Simulation summary

At the HISS+SOC level, Cs2TlCl5 (100) [I4mm] (7.7 Å film) shows a computed smallest direct gap of 4.309 eV.
At the PBEsol level, Mg3S2Se [Immm] shows a computed smallest direct gap of 2.245 eV.
At the PBEsol+D3(BJ) level, an ultrathin sheet of Sn3Ge2Se10 [C2/m] (1 layer) shows a computed smallest direct gap of 0.324 eV.
According to HSE12, Sn4GeTe5 (100) [I4] (19.7 Å film) has a computed smallest direct gap of 1.096 eV.
According to HSEsol, a (10-10) film of Li3YAs2 (about 11 Å thick (on the ordered crystal's own axes), with Na for the outermost Li) has a computed smallest direct gap of 0.593 eV.
According to HSE12s, ZnSnBi2 (110) [I-42d] (4.6 Å film) has a computed smallest direct gap of 0.978 eV.
At the HSEsol level, the (001) surface plane of beryllium diphosphide (BeP2) [P41212] (8.5 Å film) shows a computed smallest direct gap of 2.291 eV.
According to HSE12s, BaCaCdPAs (100) [Cmc21] (8.7 Å film) has a computed smallest direct gap of 1.252 eV.
At the MS2 level, a sheet of SnGeSSe [P21/m] (2 layers) shows a computed smallest direct gap of 1.266 eV.
According to optB88-vdW, HgGaTeI [P3m1] has a computed smallest direct gap of 0.866 eV.
According to HSE06, K2Pd3Te4 [Fmmm] has a computed smallest direct gap of 1.151 eV.
At the r2SCAN+D3(BJ) level, ZnInPS (11-20) [R3m] (12.0 Å film) shows a computed smallest direct gap of 1.934 eV.
At the r²SCAN level, Cs2AgCl (001) [Cmcm] (9.8 Å film) shows a computed smallest direct gap of 0.464 eV.
According to HSE12s, the (010) surface plane of dibarium silicate (Ba2SiO4) [P21/m] (14.2 Å film) has a computed smallest direct gap of 5.006 eV.
According to HISS, caesium magnesium bromide (CsMgBr3) [P63/mmc] has a computed smallest direct gap of 5.901 eV.
According to LDA, beta-platinic oxide [Pnnm] has a computed smallest direct gap of 0.758 eV.
At the evGW0@PBEsol level, the (001) surface plane of dilithium oxide (Li2O) [P42/mnm] (4.6 Å film) (remark: doubtful) shows a computed smallest direct gap of 5.990 eV.
According to HSE06, Sb2OS2 [Cmc21] has a computed smallest direct gap of 1.044 eV and a hole mass (harmonic mean over directions) of 0.492 m_e.
At the HSEsol level, Ga2Si2O7 (010) [P21/c] (14.1 Å film) shows a computed smallest direct gap of 4.691 eV.
At the sX-LDA level, the (11-20) surface of Rb2LiAlF6 [P-3m1] (5.9 Å film) shows a computed smallest direct gap of 8.024 eV.
At the PBEsol level, Ga4AlP5 (11-20) [R3m] (5.8 Å film) shows a computed smallest direct gap of 0.504 eV.
According to HSE06+D3(BJ), a sheet of Re2SSeTe2 [P-1] (3 layers) has a computed smallest direct gap of 1.541 eV and a hole mass (harmonic mean over directions) of 1.076 m_e.
According to HSE06, Cd3Hg2STe4 [R3m] has a computed smallest direct gap of 0.593 eV.
According to HSE12, an ultrathin sheet of In6Ga2TeSe7 [Cm] (1 layer) has a computed smallest direct gap of 2.639 eV.